Relaxed structures from a DFT study of the ligand transfer F* + CH3OH → OCH3* + HF, which hands OCH3 to a top Li atom (originally bonded to 5 F) on LiF(100)

They can include metastable forms and reference structures, such as a clean host or a free molecule. Learned potentials proposed many of the starting structures, and made any amorphous part.

A slab (CF75H4Li75O), relaxed in r2SCAN+rVV10 with the first 60 atoms held:
156
Lattice="11.5842 0 0 -5.4514 10.2214 0 0 0 25" pbc="T T F"
F 0 0 6
F 2.726 0.682 6.001
F 5.452 1.363 6.001
F 8.177 2.044 6.001
F -0.681 2.726 6
F 2.045 3.407 6.001
F 4.77 4.088 6
F 7.496 4.77 6
F -1.363 5.451 6
F 1.363 6.133 6.001
F 4.089 6.814 6
F 6.814 7.496 6
F -2.044 8.177 6
F 0.682 8.859 6
F 3.407 9.54 6
Li 7.155 0.34 6.057
Li 9.881 1.022 6.057
Li 1.022 1.703 6.057
Li 3.748 2.385 6.057
Li 6.473 3.066 6.057
Li 9.199 3.748 6.058
Li 0.341 4.429 6.057
Li 3.066 5.111 6.057
Li 5.792 5.792 6.057
Li -3.066 6.473 6.057
Li -0.341 7.155 6.058
Li 2.385 7.836 6.057
Li 5.111 8.518 6.057
Li -3.748 9.199 6.057
Li -1.022 9.881 6.058
Li 0 0 7.998
F 7.155 0.341 8.009
Li 2.725 0.681 7.998
F 9.881 1.022 8.008
Li 5.451 1.363 7.999
F 1.023 1.704 8.008
Li 8.177 2.044 7.998
F 3.748 2.385 8.009
Li -0.682 2.725 7.998
F 6.474 3.067 8.008
Li 2.044 3.407 7.998
F 9.2 3.748 8.008
Li 4.77 4.088 7.998
F 0.341 4.429 8.008
Li 7.495 4.77 7.998
F 3.067 5.111 8.009
Li -1.363 5.451 7.998
F 5.793 5.792 8.008
Li 1.363 6.133 7.998
F -3.066 6.474 8.008
Li 4.088 6.814 7.998
F -0.34 7.155 8.008
Li 6.814 7.495 7.998
F 2.385 7.837 8.009
Li -2.045 8.177 7.998
F 5.111 8.518 8.008
Li 0.681 8.858 7.998
F -3.747 9.199 8.008
Li 3.407 9.54 7.998
F -1.022 9.881 8.008
F 0 0 9.993
Li 7.156 0.341 9.993
F 2.726 0.681 9.993
Li 9.881 1.022 9.994
F 5.452 1.364 9.994
Li 1.023 1.703 9.993
F 8.178 2.045 9.994
Li 3.748 2.385 9.993
F -0.682 2.726 9.994
Li 6.473 3.066 9.993
F 2.045 3.407 9.993
Li 9.2 3.747 9.993
F 4.771 4.089 9.994
Li 0.342 4.43 9.994
F 7.496 4.77 9.994
Li 3.066 5.11 9.994
F -1.363 5.451 9.994
Li 5.792 5.793 9.994
F 1.363 6.133 9.994
Li -3.066 6.474 9.993
F 4.09 6.814 9.994
Li -0.34 7.155 9.993
F 6.814 7.495 9.995
Li 2.385 7.837 9.993
F -2.045 8.176 9.993
Li 5.111 8.518 9.994
F 0.681 8.859 9.993
Li -3.748 9.2 9.993
F 3.407 9.54 9.993
Li -1.022 9.881 9.992
Li 0 0 11.99
F 7.155 0.341 11.978
Li 2.726 0.683 11.99
F 9.881 1.023 11.978
Li 5.45 1.36 11.987
F 1.023 1.703 11.977
Li 8.178 2.043 11.991
F 3.749 2.385 11.978
Li -0.678 2.724 11.989
F 6.476 3.07 11.982
Li 2.045 3.407 11.99
F 9.197 3.75 11.983
Li 4.769 4.089 11.991
F 0.34 4.429 11.979
Li 7.496 4.769 11.984
F 3.067 5.112 11.979
Li -1.36 5.45 11.99
F 5.796 5.791 11.983
Li 1.364 6.133 11.99
F -3.067 6.472 11.982
Li 4.085 6.816 11.989
F -0.342 7.155 11.978
Li 6.812 7.497 11.99
F 2.384 7.837 11.977
Li -2.041 8.182 11.984
F 5.111 8.517 11.979
Li 0.683 8.859 11.989
F -3.748 9.198 11.978
Li 3.407 9.541 11.99
F -1.022 9.88 11.976
Li 7.157 0.337 13.935
Li 9.88 1.019 13.937
Li 1.023 1.704 13.934
Li 3.744 2.386 13.935
Li 6.456 3.036 13.929
Li 9.227 3.727 13.936
Li 0.346 4.429 13.935
Li 3.064 5.109 13.937
Li 5.761 5.807 13.935
Li -3.043 6.51 13.92
Li -0.333 7.159 13.931
Li 2.385 7.837 13.933
Li 5.108 8.523 13.934
Li -3.749 9.207 13.931
Li -1.021 9.882 13.932
F 2.725 0.682 13.986
F 5.449 1.359 13.981
F 8.176 2.047 13.983
F -0.677 2.723 13.984
F 2.046 3.408 13.986
F 4.773 4.089 13.983
F 7.495 4.769 14.018
F -1.366 5.45 13.987
F 1.361 6.133 13.987
F 4.085 6.817 13.983
F 6.815 7.492 13.986
F -2.041 8.182 13.984
F 0.683 8.858 13.986
F 3.407 9.541 13.986
F -5.45 10.219 13.987
H 7.564 4.865 15.798
H -2.201 6.185 16.448
H -3.74 7.089 16.461
O 7.669 5.023 16.748
C -3.202 6.237 16.897
H -3.084 6.422 17.963

A slab (CF74H3Li75O), relaxed in r2SCAN+rVV10 with the first 60 atoms held:
154
Lattice="11.5842 0 0 -5.4514 10.2214 0 0 0 25" pbc="T T F"
F 0 0 6
F 2.726 0.682 6.001
F 5.452 1.363 6.001
F 8.177 2.044 6.001
F -0.681 2.726 6
F 2.045 3.407 6.001
F 4.77 4.088 6
F 7.496 4.77 6
F -1.363 5.451 6
F 1.363 6.133 6.001
F 4.089 6.814 6
F 6.814 7.496 6
F -2.044 8.177 6
F 0.682 8.859 6
F 3.407 9.54 6
Li 7.155 0.34 6.057
Li 9.881 1.022 6.057
Li 1.022 1.703 6.057
Li 3.748 2.385 6.057
Li 6.473 3.066 6.057
Li 9.199 3.748 6.058
Li 0.341 4.429 6.057
Li 3.066 5.111 6.057
Li 5.792 5.792 6.057
Li -3.066 6.473 6.057
Li -0.341 7.155 6.058
Li 2.385 7.836 6.057
Li 5.111 8.518 6.057
Li -3.748 9.199 6.057
Li -1.022 9.881 6.058
Li 0 0 7.998
F 7.155 0.341 8.009
Li 2.725 0.681 7.998
F 9.881 1.022 8.008
Li 5.451 1.363 7.999
F 1.023 1.704 8.008
Li 8.177 2.044 7.998
F 3.748 2.385 8.009
Li -0.682 2.725 7.998
F 6.474 3.067 8.008
Li 2.044 3.407 7.998
F 9.2 3.748 8.008
Li 4.77 4.088 7.998
F 0.341 4.429 8.008
Li 7.495 4.77 7.998
F 3.067 5.111 8.009
Li -1.363 5.451 7.998
F 5.793 5.792 8.008
Li 1.363 6.133 7.998
F -3.066 6.474 8.008
Li 4.088 6.814 7.998
F -0.34 7.155 8.008
Li 6.814 7.495 7.998
F 2.385 7.837 8.009
Li -2.045 8.177 7.998
F 5.111 8.518 8.008
Li 0.681 8.858 7.998
F -3.747 9.199 8.008
Li 3.407 9.54 7.998
F -1.022 9.881 8.008
Li 7.156 0.341 9.992
F 2.726 0.682 9.991
Li 9.881 1.022 9.993
F 5.452 1.364 9.992
Li 1.022 1.703 9.992
F 8.178 2.044 9.991
Li 3.748 2.385 9.993
F -0.68 2.726 9.991
Li 6.473 3.067 9.993
F 2.046 3.41 9.995
Li 9.2 3.748 9.991
F 4.769 4.09 9.995
Li 0.341 4.43 9.993
F 7.494 4.772 9.994
Li 3.067 5.111 9.995
F -1.362 5.451 9.991
Li 5.792 5.793 9.994
F 1.366 6.133 9.996
Li -3.067 6.474 9.993
F 4.089 6.814 9.997
Li -0.34 7.154 9.993
F 6.813 7.495 9.996
Li 2.386 7.836 9.995
F -2.045 8.177 9.991
Li 5.111 8.518 9.994
F 0.683 8.857 9.994
Li -3.748 9.199 9.993
F 3.408 9.538 9.995
Li -1.022 9.881 9.992
F 6.132 10.22 9.994
Li 0.002 0.003 11.99
F 7.154 0.341 11.973
Li 2.726 0.681 11.987
F 9.882 1.024 11.974
Li 5.452 1.361 11.987
F 1.022 1.704 11.976
Li 8.177 2.046 11.987
F 3.746 2.384 11.975
Li -0.682 2.726 11.988
F 6.475 3.066 11.974
Li 2.042 3.404 11.99
F 9.199 3.748 11.974
Li 4.771 4.083 11.995
F 0.34 4.427 11.975
Li 7.497 4.769 11.989
F 3.072 5.12 11.99
Li -1.364 5.451 11.987
F 5.783 5.797 11.987
Li 1.358 6.131 11.995
F -3.065 6.473 11.973
Li 4.09 6.815 11.993
F -0.34 7.156 11.974
Li 6.821 7.498 11.994
F 2.395 7.83 11.988
Li -2.043 8.178 11.987
F 5.106 8.511 11.987
Li 0.68 8.86 11.988
F -3.747 9.202 11.975
Li 3.406 9.547 11.995
F -1.023 9.881 11.974
Li 7.156 0.345 13.928
Li 9.877 1.03 13.929
Li 1.022 1.703 13.929
Li 3.751 2.378 13.929
Li 6.473 3.062 13.928
Li 9.195 3.751 13.928
Li 0.332 4.428 13.929
Li 3.056 5.093 13.923
Li 5.804 5.786 13.92
Li -3.063 6.477 13.928
Li -0.345 7.153 13.928
Li 2.369 7.845 13.921
Li 5.117 8.53 13.919
Li -3.741 9.199 13.929
Li -1.019 9.878 13.927
F 0.003 0.005 13.987
F 2.728 0.68 13.988
F 5.454 1.354 13.984
F 8.174 2.054 13.985
F -0.684 2.727 13.987
F 2.041 3.402 13.988
F 4.777 4.057 13.986
F 7.496 4.771 13.986
F -1.372 5.449 13.986
F 1.331 6.124 13.987
F 6.846 7.505 13.984
F -2.035 8.179 13.986
F 0.681 8.859 13.985
F 3.401 9.573 13.984
O 4.088 6.815 14.225
C 4.147 6.841 15.631
H 4.821 6.07 16.045
H 4.504 7.808 16.03
H 3.163 6.665 16.098
